First-principles data

With r²SCAN, we obtain for a Ga atom (bonded to 5 O; 3.50 Å from the defect) at interstitial H (charge -1; as H on metal; nearest metals In at 1.8 Å, Zn at 2.0 Å, Ga at 2.9 Å, Ga at 3.0 Å and Ga at 3.2 Å) in amorphous InGaZnO$_{4}$ (a-InGaZnO$_{4}$) (remark: not checked against measurements; a learned potential made the glass; usually not the lowest form at this charge; includes a lasting rearrangement of the glass; without the cell's charged background, about 0.2 eV higher per unit of positive charge; with the core hole its sign may differ) an initial-state Ga 1s binding-energy shift (relative to its element's mean in the defect-free film) of 0.36 eV and an initial-state Ga 1s binding-energy shift (relative to the same atom without the defect) of 0.16 eV. Calculations on tricarbonyl(1,3-cyclohexadiene)ruthenium adsorbed on a full inhibitor layer of bis(dimethylamino)dimethylsilane (bound by SiMe2(NMe2)2 + H* → SiC4H12N* + C2H7N; 2.1 per nm²) on amorphous SiO$_{2}$ surface bearing 4.1 OH groups per nm² (supercell area of 1.45 nm²) with optB88-vdW//r²SCAN+rVV10 (remark: not checked against measurements; one patch of a glass that a learned potential made; the slab has a lower form) yield a molecular adsorption energy (negative if bound) of -0.99 eV. With one-shot HSE06 on r²SCAN+rVV10 orbitals and geometries, we obtain for a slab model of the orthorhombic Pca21 HfO$_{2}$ (011) surface (free-standing, 8 cation layers) (polar along c, each face carrying 3 HF per 37 Å² surface cell) (remark: not checked against measurements; includes the effect of the field from its faces' net charge; rough, as the bare film leaves this phase) an energy change from the bare film (per HF taken up, negative if favorable) of -1.556 eV. Calculations on a C atom (in C13H17HfO; bonded to 3 H and C; one of 2 alike) of the adsorbed product of the step N-H* + Hf(MeCp)2Me(OMe) → N-Hf(MeCp)2(OMe)* + CH4 on (0001)-oriented β-Si$_{3}$N$_{4}$ with surface concentrations of 6.0 × 10¹⁴ NH$_{2}$/cm² and 6.0 × 10¹⁴ NH/cm² (0.67 nm⁻² coverage) with HSE06 ΔSCF on r²SCAN+rVV10 geometries (remark: its lab check passed, but had no case like this; the product may have lower forms) yield a core-level C 1s binding energy (from the vacuum level of the adsorbate-free surface, calibrated to one measured line) of 289.76 eV. Calculations on a vertical heterostructure of bottom MoSe$_{2}$ (AbA), middle WSe$_{2}$ (BcB) and top MoSe$_{2}$ (CbC) monolayers (registry given bottom first, anions in caps, strained to a shared lattice constant a) with rev-vdW-DF2 with spin-orbit coupling (remark: not checked against measurements) yield a valence band maximum relative to the vacuum above (at K) of -5.137 eV, a share of the valence band maximum on layer 1 from the bottom of 1 %, a share of the valence band maximum on layer 2 from the bottom of 97 %, a share of the valence band maximum on layer 3 from the bottom of 2 %, a conduction band minimum relative to the vacuum above (at 0.56 of the way from Γ to K) of -4.220 eV and a share of the conduction band minimum on layer 1 from the bottom of 39 %. Calculations on 4-atom tin cluster on the (0001) surface of ruthenium (most stable cluster geometry obtained, surface reaction not included) with RPBE (remark: the same calculation in r2SCAN+rVV10 missed its lab check) yield a binding energy per atom against isolated adatoms (positive if bound) of 0.13 eV, an energy to detach one atom as an isolated adatom of 0.15 eV, a binding energy per atom against free atoms (positive if bound) of 4.00 eV and an energy to split into adsorbed clusters of 2 and 2 atoms of 0.24 eV. Calculations on a missing O atom paired with a H interstitial defect in monoclinic zirconia (charge -1, on the O site with 4 Zr at 2.15 to 2.27 Å, atom: Zr with 1 H at 1.99 Å and 6 O at 2.09 to 2.29 Å, 2.0 Å from the defect) with r²SCAN yield a Bader charge of Zr (ground state) of 2.34 e and a change in the Bader charge of Zr (from the perfect crystal) of -0.32 e. With r²SCAN+rVV10, we obtain for the etch step *Co + *Br → CoBr(g) (the Co is an adatom, and takes Br from the terrace) on Co(0001) bearing 1.2 terrace Br per nm² (cell area 0.84 nm²) (remark: not checked against measurements) an activation barrier of 0.13 eV. With r²SCAN+rVV10, we obtain for wurtzite ZnO with Mg on 66.7% of the cation sites ((0001) film at +2% biaxial strain, one quasi-random Mg32Zn16O48 cell, uniform polarization reversal through the layered hexagonal structure) (remark: this method missed its lab check; real films switch at far lower fields) an intrinsic coercive field from the path's steepest slope (forward) of 6.2 MV/cm and an intrinsic coercive field from the path's steepest slope (backward) of 6.2 MV/cm. Calculations on P on Si's site next to interstitial H in zinc-blende SiGe (F-43m) (an ordered alloy, charge +1, spin 1/2, about C3v symmetry, nucleus: Si with 4 Ge at 2.39 to 2.40 Å, 5.79 Å from the atom with the most spin, mean of 3 alike) with HSE (remark: this charge is never the stable one) yield a net spin on the atom (in its Voronoi cell) of 0.021 electrons, a net s spin on the atom (in its PAW sphere) of 0.003 electrons and a net p spin on the atom (in its PAW sphere) of 0.007 electrons. Calculations on the gas-phase electron-impact dissociative ionization Co(CO)$_{2}$(NO)(PH$_{3}$) + e⁻ → CO⁺ + Co(CO)(NO)(PH$_{3}$) + 2e⁻ with r²SCAN-D4//ωB97X-D3(BJ) (remark: not checked against measurements) yield a thermochemical threshold energy at 0 K of 15.86 eV. Calculations on interstitial H in TiSi2 (Cmcm) (another low site, H next to 2 Si and 3 Ti, 1.77 Å from the nearest ideal Si site) with RPBE on rescaled r²SCAN geometries (remark: not checked against measurements) yield a relative energy (above r2SCAN's most stable site, which has H next to 2 Si and 2 Ti; without zero-point energy) of 0.09 eV.